Calculated properties

Calculations on ScTiSi (P-62m) with DFT-r2SCAN yield an average Bader charge of Sc of 1.45 e, an average Bader charge of Ti of 0.90 e and an average Bader charge of Si of -2.35 e.
Calculations on Ca3LaRh (C2/m) with DFT-r2SCAN yield an average Bader charge of Ca of 0.96 e, an average Bader charge of La of 0.00 e and an average Bader charge of Rh of -2.89 e.
With DFT-r2SCAN, we obtain for orthorhombic CuPt2 (Pnma) an average Bader charge of Pt of -0.19 e and an average Bader charge of Cu of 0.39 e.
Calculations on monoclinic CaLiI3 (P2_1/m) with r2SCAN+rVV10 yield an average Bader charge of Li of 0.89 e, an average Bader charge of Ca of 1.53 e and an average Bader charge of I of -0.81 e.
Calculations on monoclinic VBa5N5 (C2/m) with r2SCAN+rVV10 yield an average Bader charge of Ba of 1.27 e, an average Bader charge of V of 1.85 e and an average Bader charge of N of -1.64 e.
Calculations on Y2Ir3CuGa4 (P-4m2) with DFT-r2SCAN yield an average Bader charge of Y of 1.83 e, an average Bader charge of Ir of -1.58 e, an average Bader charge of Cu of -0.12 e and an average Bader charge of Ga of 0.30 e.
With DFT-r2SCAN, we obtain for La2AuZn (Pmma) an average Bader charge of La of 1.32 e, an average Bader charge of Au of -1.57 e and an average Bader charge of Zn of -1.07 e.
With DFT-r2SCAN, we obtain for Sc2CoPd (P4/mmm) an average Bader charge of Sc of 1.52 e, an average Bader charge of Co of -1.28 e and an average Bader charge of Pd of -1.76 e.